cubic polonium dioxide [Fm-3m], +1% equibiaxial strain in (001) by HSE => D_calc 9.883 g/cm3, mean nearest-neighbour distance 2.360 angstrom, minimum distance from Po to its nearest neighbors 2.360 angstrom, maximum first-shell Po–neighbour separation r_max 2.360 angstrom, (001) out-of-plane strain -0.541 %; vs experiment: unstrained PoO2 (cubic, Fm-3m): density = 8.9 g/cm³ (298 K)
TaVSi [Imma] by r²SCAN => D_calc 10.10 g/cm3, mean nearest-neighbour distance 2.600 angstrom, lattice constant a 4.886 angstrom, b lattice parameter 5.013 angstrom, unit-cell parameter c 6.983 angstrom, mean bond length between the Si site and its 6 nearest neighbours 2.483 angstrom
tetragonal Zr2Ag3 [I4/mmm] by r²SCAN => D_calc 8.666 g/cm3, mean nearest-neighbour distance 2.913 angstrom, lattice constant a 3.490 angstrom, unit-cell parameter c 15.92 angstrom, mean bond length between the Zr site and its 14 nearest neighbours 3.142 angstrom
beta-gallium telluride by r2SCAN+D3(BJ) => D_calc 5.398 g/cm3, mean nearest-neighbour distance 2.545 angstrom, lattice constant a 4.077 angstrom, unit-cell parameter c 16.87 angstrom, mean bond length between the Te site and its 3 nearest neighbours 2.665 angstrom; vs experiment: a = 4.06, c = 16.96 Å (GaS type); GaTe (monoclinic, C2/m): density = 5.44 g/cm³